Simulation summary

a-Al₂O₃ with 7.2 F/nm², reaction Al* + 3 F* + HNMe2(g) → Al vacancy + AlF2(NMe2)(g) + HF(g) at a top Al atom (originally bonded to 2 O and 2 F), periodic surface cell, 1.11 nm² in area
functional: RPBE//r2SCAN+rVV10
remark: r2SCAN+rVV10 missed its lab check on which materials etch; one patch of a glass that a learned potential made; the surface is metastable, as it has a lower form
overall reaction energy per removed atom: 2.67 eV

amorphous-phase Ta₂O₅, reaction Ta-O + HF → Ta-F + H-O of one molecule with one Ta-O bond, representative scissile bond of 2.07 Å, attacked Ta center 6-fold coordinated by O, departing O 3-fold by Ta, angled 106° and 106° from that bond
functional: r2SCAN on r2SCAN+rVV10 geometries
remark: the same calculation in r2SCAN+rVV10 missed its lab check on reaction energies; a learned potential made the glass; other bonds change too; the search is unsure in glasses with a metal; the attacked bond doesn't fully break
energy of the product minus that of the free molecule plus the empty glass: 0.60 eV

D022 TaNi3 in I4/mmm
functional: r2SCAN + Boltzmann transport with electron-phonon scattering
remark: this method missed its lab check on Hall coefficients for a constant mean free path
ordinary RH (B ∥ a, B → 0, 295 K): 1.97 ×10⁻¹⁰ m³/C
low-field ordinary RH (295 K, H ∥ c): 1.36 ×10⁻¹⁰ m³/C
orientation-averaged normal Hall coefficient at 295 K (low field, negative for n-type conduction): 1.77 ×10⁻¹⁰ m³/C
295 K Hall mobility calculated from directional means (phonon scattering only): 19 cm² V⁻¹ s⁻¹

amorphous InGaZnO4 with 6.9 OH per nm², Cl atom (in Cl3Hf; bonded to Hf, and to Ga of the surface) of the adsorbed product of the step O-H* + HfCl4 → O-HfCl3* + HCl, coverage 0.86 per nm²
functional: r2SCAN+rVV10
remark: one small patch, and a learned potential made the glass; the surface is metastable, as it has a lower form; the product may have lower forms
interatomic distance between bonded Cl and Hf atoms: 2.54 Å
Cl–Ga(surf) bond length: 2.61 Å
Δz above the uppermost heavy atom of the adsorbate-free surface: -1.1 Å

ScI₃* → ScI₂* + I* on the Sc/Si-terminated ScSi(010) surface (lattice constants c < a < b)
functional: RPBE//rev-vdW-DF2
reaction barrier measured from the adsorbed reactant: 0.58 eV
transition-state energy relative to the gas-phase reactant: -2.31 eV

an isolated pair of neutral Na and Ru atoms, lowest electronic state found, spin-unrestricted
functional: scalar-relativistic r2SCAN
net number of unpaired spins at a separation of 1.3 Å: 1
net number of unpaired spins at a separation of 1.4 Å: 1
net number of unpaired spins at a separation of 1.5 Å: 1
net number of unpaired spins at a separation of 1.8 Å: 3
net number of unpaired spins at a separation of 2 Å: 3
net number of unpaired spins at a separation of 2.2 Å: 3

hexafluorobutadiene adsorbed on Si(100)-(2×1), with one H on each dimer atom, not dissociated, surface concentration 0.85E14 cm-2
functional: r2SCAN+rVV10
remark: not checked against measurements; at best metastable, as a reacted form is lower in r2SCAN+rVV10
adsorbate binding energy Eb (more negative = stronger binding): -0.32 eV

amorphous HfO₂ with 6.7 OH per 100 Å² of surface, HfCl4 adsorbed on a full inhibitor layer of (dimethylamino)trimethylsilane (bound by SiMe3(NMe2) + H* → SiC3H9* + C2H7N; 2.5 per nm²), supercell area 1.19 nm², p_gas = 10 Pa
functional: transition-state theory on r2SCAN+rVV10
remark: not checked against measurements; one patch of a glass that a learned potential made; with estimated vibrations
log10 of the equilibrium fractional coverage by the intact molecule at 250 °C, ignoring reactions: -2.7

vacuum-separated ZrO₂ (010) slab containing 6 cation layers and constructed from the monoclinic structure (space group P21/c), 2 O adsorbed as peroxide per 27 Å² cell on each surface
functional: HSE06 on r2SCAN+rVV10 geometries
remark: this method missed its lab check; the k-mesh can miss a band edge
average bulk-referenced IP of the two surfaces: 9.00 eV

fluorosilicate glass (SiOF) with 7% F (modelled as Si36F8O68), one Ar atom, at one cell's bottleneck, centred 2.44 Å from the nearest atom of the undisturbed glass, closest contact Ar to F 2.76 Å
functional: PBE0-D3(BJ) on r2SCAN+rVV10 geometries
remark: not checked against measurements; the glass is a bond-switching model
activation energy for permeation, from the gas phase to the top of the easiest path through the glass: 0.34 eV
migration barrier from the lowest-energy site to the highest saddle point on the most favorable path through the glass: 0.57 eV

gas-phase dissociative ionization e⁻ + ZrCl(NMe2) → ZrCl⁺ + NMe2 + 2 e⁻
functional: B2GP-PLYP-D3(BJ)//ωB97X-D3(BJ)
remark: not checked against measurements; a ground state's spin is unsure
thermochemical threshold at 0 K: 10.64 eV

an isolated pair of neutral H and F atoms, lowest electronic state found, relative to the separate atoms
functional: scalar-relativistic PBE0
remark: not checked against measurements
interaction energy at a separation of 0.05 Å: 1930.6 eV
interaction energy at a separation of 0.07 Å: 1246.3 eV
interaction energy at a separation of 0.1 Å: 759.8 eV
interaction energy at a separation of 0.125 Å: 544.6 eV
interaction energy at a separation of 0.15 Å: 406.4 eV
interaction energy at a separation of 0.2 Å: 241.8 eV

slab of Si₀.₅Ge₀.₅(100)-(2×1) with each dimer atom capped by a single H and HF subsequently added at an areal density of 1.6 nm⁻², recoil ejection of GeH2 from the surface, kick along the outward normal to the group GeH2 as a whole, which has 1 Ge-Ge and 1 Ge-Si bonds to the surface and whose Ge lies 1.34 Å below the highest atom, 1.22 nm² cell at 0 K, one trajectory after a recoil of 5.498 eV
functional: r2SCAN molecular dynamics
restoring force on GeH₂ at 14.8 fs: 2.69 eV/Å
restoring force on GeH₂ at 29.8 fs: 3.20 eV/Å
restoring force on GeH₂ at 49.3 fs: 2.92 eV/Å
restoring force on GeH₂ at 80.8 fs: 1.13 eV/Å
restoring force on GeH₂ at 131.8 fs: 0.47 eV/Å

gaseous In(SH)⁻, doublet, anion of: (sulfanyl)indium
functional: ωB97X-D3(BJ)
vibrational wavenumber in the harmonic approximation (mode 1 out of 3, lowest first): 251 cm^-1
vibrational wavenumber in the harmonic approximation (mode 2 out of 3, lowest first): 456 cm^-1
vibrational wavenumber in the harmonic approximation (mode 3 out of 3, lowest first): 2744 cm^-1

amorphous oxide of In and Zn in the atomic ratio 1:3, O atom (bonded to 1 In and 3 Zn; 2.87 Å from the defect) at an O vacancy holding one H (charge -1; as H on metal; the missing O was bonded to 3 In and 1 Zn; nearest metals In at 1.7 Å, Zn at 2.0 Å, Zn at 2.2 Å, Zn at 2.7 Å and Zn at 3.0 Å)
functional: r2SCAN
remark: not checked against measurements; a learned potential made the glass; it may ionize in a larger cell; metals trap two of the electrons, and in HSE06 such forms are almost never as stable as charge +1; without the cell's charged background, about 0.2 eV higher per unit of positive charge; with the core hole its sign may differ
initial-state chemical shift of the O 1s binding energy from its mean in the defect-free film: 0.10 eV
initial-state ΔBE(O 1s) vs. the same atom without the defect: -0.05 eV

neutral Y atom interacting with a neutral Ru atom in vacuum, b = 0 trajectory on the lowest electronic state found, as a function of relative translational energy
functional: scalar-relativistic CCSD(T)
remark: not checked against measurements; less sure, as one determinant describes the pair poorly
minimum approach distance at an energy of 1 eV: 1.658 Å
minimum approach distance at an energy of 3 eV: 1.610 Å

perovskite (SrTiO₃)_4 containing 3 substitutional Ba at Sr positions, lowest arrangement found, (001) film at +3% biaxial strain, space group Pmm2, pseudocubic axes a ≤ b, single domain at 0 K and fixed strain
functional: LDA
remark: the same calculation in r2SCAN+rVV10 missed its lab check; for one orientation of the dopants; the cell is polar, so this may be a frozen ferroelectric's response; omits the quantum motion that keeps real SrTiO3 non-polar
smallest eigenvalue of the static dielectric tensor: 24.6
intermediate principal static dielectric constant: 48.5
largest principal component of the total (electronic + ionic) static dielectric tensor: 64.3

gas-phase reaction MgI → Mg + I
functional: PBE0-D3(BJ)
r(Mg-I), leaving ligand, reactant geometry: 2.589 Å
Σ(Wiberg-Mayer bond orders) to the leaving ligand: 0.46
relaxed bond force constant k_relaxed for the bond that dissociates: 114 N/m
total Bader charge of the departing ligand in the reactant complex: -0.82 e
vertical bond dissociation energy, electronic energy only: 228 kJ/mol

titanium trialuminide in I4/mmm, lithium on the titanium site
functional: r2SCAN
remark: not checked against measurements
dissolution energy of Li with elemental bulk Li and Ti as reference states: 1.70 eV

pristine TiN(100), surface Ti atom (bonded to H and 5 N; 0.1 Å above the adsorbate-free surface's top heavy atom) beside reacted tBuCOOH (split into C5H9O2 (on Ti) and H (on Ti)), surface coverage 0.86 nm⁻²
functional: PBEsol ΔSCF on r2SCAN+rVV10 geometries
remark: its lab check passed, but had no case like this; other products may be lower
binding energy offset of the titanium 2p3/2 photoemission peak from the substrate's own peak: 0.14 eV

aluminum-doped tetragonal ZrO₂ (P42/nmc), 6.25% of cation sites, with O vacancies on 1.56% (compensating) plus 3.12% (uncompensated) of O sites, fully relaxed, single Zr₃₀Al₂O₆₁ SQS
functional: r2SCAN+rVV10
average Bader charge of Al: 2.58 e
average Bader charge of Zr: 2.61 e
average Bader charge of O: -1.37 e

Cu(111) (clean surface), MoO2Br2 adsorbed, 0.88 nm² of surface per supercell
functional: r2SCAN+rVV10
difference in cell dipole moment, after minus before adsorption (positive if its positive end points outward): -0.20 e Å
ΔWF upon adsorption: 0.42 eV
ZPE correction to E_ads: -0.01 eV
ΔS_ads^harm at 250 °C, 1 bar: -178 J/(mol K)

a-Si₃N₄ with an areal density of 4.3 per nm² for NH₂ and 4.3 per nm² for NH, reaction N-H* + MoCp2H2 → N-MoH2(C5H5)* + CpH (MoCp2H2 = bis(cyclopentadienyl)dihydridomolybdenum), supercell area 1.16 nm², p_gas = 10 Pa
functional: transition-state theory on HSE06-D3(BJ)//r2SCAN+rVV10
remark: r2SCAN+rVV10 missed its lab check on sticking probabilities; its edge-sharing tetrahedra may be unusually reactive; one patch of a glass that a learned potential made; the slab has a lower form
Arrhenius Ea of the reaction from the adsorbed state at 250 °C: 2.27 eV
log10 of the forward rate constant from the adsorbed state (s⁻¹) at 250 °C: -10.2
log10(k_−1/s⁻¹) for the reverse step at 250 °C: 5.6
lg of the reactive collision probability at the surface at 250 °C: -19.0

bare Mo(110), C atom (bonded to 3 H and C) of intact adsorbed HexSH, coverage 0.89 per nm²
functional: RPBE ΔSCF on r2SCAN+rVV10 geometries
remark: its lab check passed, but had no case like this; at best metastable, as a reacted form is lower; the hole is probably overscreened in this small cell
C 1s binding energy (referenced to the Fermi level, calibrated to one measured line): 285.02 eV

fcc Ir(111) / 6 atomic planes of Ta-terminated anti-CdI2-type Ta2N(0001) / fcc Ir(111) junction, layers given from bottom to top, coincidence supercell of 9:7:9 surface cells, strain ≤ 0.2%, close-packed directions rotated by 19° then 19° from one crystal to the next, both leads in the same orientation
functional: LAK + Landauer transport
remark: the same calculation in r2SCAN missed its lab check on sharp joins of pure metals; an idealized interface
area-normalized resistance: 1.33 fΩ m²
mean probability of electron backscattering at the interface: 71.2 %
G/A (Landauer): 0.5370 ×10¹⁵ S/m²

amorphous oxide of In and Ga in the atomic ratio 1:5, O atom (bonded to 3 Ga; 3.62 Å from the defect) at an O vacancy holding one H (charge -1; as H on metal; the missing O was bonded to 3 Ga; nearest metals Ga at 1.9 Å, Ga at 2.0 Å, Ga at 2.6 Å, Ga at 3.2 Å and Ga at 3.4 Å)
functional: r2SCAN
remark: not checked against measurements; a learned potential made the glass; metals trap two of the electrons, and in HSE06 such forms are almost never as stable as charge +1; without the cell's charged background, about 0.2 eV higher per unit of positive charge; with the core hole its sign may differ
initial-state chemical shift of the O 1s binding energy from its mean in the defect-free film: -0.14 eV
initial-state ΔBE(O 1s) vs. the same atom without the defect: -0.15 eV

free-standing (100) slab of polar orthorhombic (Pca21) ZrO₂ with 6 cation layers, polar axis c, 1×2 cell, bare, doped with 1 Si for Zr per 51 Å² cell, dopants in the outermost cation layer
functional: PBEsol on r2SCAN+rVV10 geometries
remark: not checked against measurements
ΔE_sol (reactant α-cristobalite, product m-ZrO₂): -0.251 eV per Si
vacuum-level offset of the doped film minus that of the undoped film (dopant-side face relative to the opposite face): 0.79 eV

Ga₂O₃ with an amorphous structure, Ga atom (bonded to 5 O at 1.86 to 2.15 Å), quenched structure 4, no defects
functional: HSE06 on r2SCAN geometries
remark: such values missed their lab check; a learned potential made the glass
quadrupole interaction constant C_Q of the ⁷¹Ga nucleus: -12.2 MHz

w-Al₀.₃₃₃Ga₀.₆₆₇N with a 180° domain wall on (101̄0), IDB*-type inversion domain wall (zigzag), one random occupation of a 216-site cell
functional: r2SCAN+rVV10
Ga mean bond length (domain interior): 1.943 Å
Al mean bond length (domain interior): 1.893 Å
mean Ga bond length at the domain wall: 1.936 Å
mean Al bond length at the domain wall: 1.888 Å

Mo(NH3)Cl adsorbed on Mo/N-terminated β-Mo2N(001)
functional: optB88-vdW//rev-vdW-DF2
remark: the same calculation in rev-vdW-DF2 missed its lab check
formation energy relative to Mo(s), HCl(g), NH₃(g) and H₂(g): -1.66 eV

bare W(110), pentakis(dimethylamido)tantalum adsorbed on a full inhibitor layer of butanethiol (bound by BuSH → C4H9* + S* + ½ H2; 2.7 per nm²), 1.48 nm² cell, gas at 10 Pa
functional: transition-state theory on r2SCAN+rVV10
remark: not checked against measurements; with estimated vibrations
log10 of the equilibrium fractional coverage by the intact molecule at 250 °C, ignoring reactions: -7.4

OH overlayer on Pt(111), slab area 1.29 × 10⁻¹⁴ cm² per cell
functional: RPBE//rev-vdW-DF2
remark: at best metastable in rev-vdW-DF2
average formation energy per adsorbed species at 7.0 per square nanometre, relative to H₂O and H₂ in the gas phase: 0.92 eV
average formation energy per adsorbed species at 15.5 per square nanometre, relative to H₂O and H₂ in the gas phase: 1.13 eV